First-principles data

According to PW91, K10N3I (space group P-6m2) has an elastic constant C44 of 3.81 GPa.

According to MACE-MPA-0 (machine-learned potential), Mg2GeSiO6 (space group R3) has an elastic constant C44 of 85.21 GPa, a Poisson's ratio (Hill average) of 0.250, a longitudinal speed of sound in a polycrystal of 8.613 km/s, a transverse speed of sound in a polycrystal of 4.976 km/s and an elastic Debye temperature of 775.1 K.

At the MACE-MPA-0+D3(BJ) (machine-learned potential) level, Ga6NAs5 (space group P3m1) shows an elastic constant C44 of 27.48 GPa, a Poisson's ratio (Hill average) of 0.334, a Vickers hardness (empirical estimate) of 4.264 GPa, a longitudinal speed of sound in a polycrystal of 4.616 km/s, a transverse speed of sound in a polycrystal of 2.302 km/s and an elastic Debye temperature of 278.9 K.

At the DFT-PBE level, HgGeNAs (space group P3m1) (remark: doubtful) shows an elastic constant C44 of 16.66 GPa, a Poisson's ratio (Hill average) of 0.317, a longitudinal speed of sound in a polycrystal of 3.756 km/s, a transverse speed of sound in a polycrystal of 1.946 km/s and an elastic Debye temperature of 236.2 K.

According to PET-MAD-S 1.6 (machine-learned potential), Zn4SSe2Te (space group P3m1) has an elastic constant C44 of 24.85 GPa, a Poisson's ratio (Hill average) of 0.291, a longitudinal speed of sound in a polycrystal of 4.357 km/s, a transverse speed of sound in a polycrystal of 2.365 km/s and an elastic Debye temperature of 274.9 K.

At the PET-MAD-S 1.6 (machine-learned potential) level, Ga3PAs2 (space group P3m1) (using the In3PAs2 cell parameters) shows an elastic constant C44 of 30.29 GPa, a Poisson's ratio (Hill average) of 0.050, a longitudinal speed of sound in a polycrystal of 4.141 km/s, a transverse speed of sound in a polycrystal of 2.850 km/s and an elastic Debye temperature of 306.0 K.

According to SevenNet-l3i5 (machine-learned potential), Cu3MnN (space group P4/mmm) (remark: not the ground state) has an elastic constant C44 of 33.73 GPa.

According to DFT-PBE, half-Heusler PtHfGe has an elastic constant C44 of 77.21 GPa, a Poisson's ratio (Hill average) of 0.322, a longitudinal speed of sound in a polycrystal of 4.297 km/s, a transverse speed of sound in a polycrystal of 2.201 km/s and an elastic Debye temperature of 272.2 K.

At the Tersoff (force field) level, SiGe (space group R-3m) shows an elastic constant C44 of 51.37 GPa.

At the DFT-PBE level, Cd6SSe4Te (space group P3m1) (remark: doubtful) shows an elastic constant C44 of 11.86 GPa, a Poisson's ratio (Hill average) of 0.368, a longitudinal speed of sound in a polycrystal of 3.374 km/s, a transverse speed of sound in a polycrystal of 1.544 km/s and an elastic Debye temperature of 166.5 K.

At the PET-MAD-S 1.6 (machine-learned potential) level, WMoGe2Si2 (space group P4mm) shows an elastic constant C44 of 161.3 GPa, a Poisson's ratio (Hill average) of 0.168, a longitudinal speed of sound in a polycrystal of 6.444 km/s, a transverse speed of sound in a polycrystal of 4.072 km/s and an elastic Debye temperature of 551.5 K.

At the MEAM (force field) level, Co3Mn (space group P-6m2) shows an elastic constant C44 of 58.69 GPa, a Poisson's ratio (Hill average) of 0.329, a longitudinal speed of sound in a polycrystal of 5.718 km/s, a transverse speed of sound in a polycrystal of 2.888 km/s and an elastic Debye temperature of 430.1 K.

According to PET-OMAD-S (machine-learned potential), K2PdC2 (space group P-3m1) (on the lattice of Rb2PdC2) has an elastic constant C44 of 3.59 GPa and a Poisson's ratio (Hill average) of 0.288.

According to PET-OMat-S (machine-learned potential), Pb2BaP2 (space group P-3m1) has an elastic constant C44 of 3.95 GPa, a Poisson's ratio (Hill average) of 0.330, a longitudinal speed of sound in a polycrystal of 2.688 km/s, a transverse speed of sound in a polycrystal of 1.355 km/s and an elastic Debye temperature of 141.9 K.

At the PET-MAD-S 1.6 (machine-learned potential) level, SnMgN2 (space group P3m1) (using the MgGeN2 cell parameters) shows an elastic constant C44 of 35.00 GPa, a Poisson's ratio (Hill average) of 0.397, a longitudinal speed of sound in a polycrystal of 7.270 km/s, a transverse speed of sound in a polycrystal of 3.009 km/s and an elastic Debye temperature of 443.3 K.

According to MACE-MPA-0 (machine-learned potential), Au3Rh3Mn2 (space group P-4m2) has an elastic constant C44 of 76.31 GPa.